First-principles data

| Crystal | Symmetry | System | Functional | Remark | Result | measured |
|---|---|---|---|---|---|---|
| tetragonal Sn4Ni3PdSr2 | P-4m2 | - | HSE06 hybrid DFT | - | density of states within about 0.4 eV of the Fermi level 0.457 states/eV per atom | - |
| Cu2ZnSnS4 | I-4 | - | r²SCAN0 | - | calculated widest gap near the Fermi level 2.182 eV; calculated gap between filled and empty levels 2.182 eV | - |
| tetragonal AlFe2Ge | P4/mmm | Ru dopant on a Fe site, 1-in-16 replacement | GGA-PBEsol | - | density of states within about 0.4 eV of the Fermi level 0.855 states/eV per atom; largest spin moment on one atom 0.000 μB | - |
| orthorhombic Pt2IrRh | F222 | - | DFT-LDA | doubtful: it includes the strain energy of another functional's geometry | energy of mixing from RhPt3 and RhIr3 in the I4/mmm structure 30.78 meV/atom | - |
| rhombohedral SnZnO3 | R32 | - | r2SCAN meta-GGA | - | calculated widest gap near the Fermi level 1.871 eV; calculated gap between filled and empty levels 1.871 eV | SnZnO3 (phase not stated): band gap = 3.5 eV (1e+20 carriers per cm³) |
| rhombohedral Al3Mo2V2 | R-3m | Ta dopant on a Mo site, 1-in-8 replacement | r2SCAN meta-GGA | - | density of states within about 0.4 eV of the Fermi level 0.602 states/eV per atom | - |
| tetragonal Rb2TeCl4I2 | I4/m | - | r2SCAN meta-GGA | - | calculated band gap 2.14 eV | - |
| monoclinic CdMg2Te3(010) slab | Cc | 6.8 Å slab | GGA-PBEsol | - | ionization energy 5.64 eV | - |